DFT results

PET-OMAD-S+D3(BJ) (machine-learned potential) predicts that ordered Sb2S1.5Se1.5 (Pm, #6) (+1.2% biaxial strain in the (001) plane) has a strain energy of 2.046 meV per atom and an avg. in-plane stress (+ = tension) of 1.127 GPa.